DFT results

When ZrCu3NiGa [R3m] is calculated with PET-OMat-S (machine-learned potential) (remark: doubtful: the cell and its end members may not have kept one structure), the ZrNi4Ga–ZrCu4Ga mixing energy (F-43m endmembers as reference) is -33.02 meV per atom. When ZrCuNi3Ga [R3m] is calculated with DFT-PBEsol (remark: doubtful: the cell and its end members may not have kept one structure), the ZrNi4Ga–ZrCu4Ga mixing energy (F-43m endmembers as reference) is -7.528 meV per atom.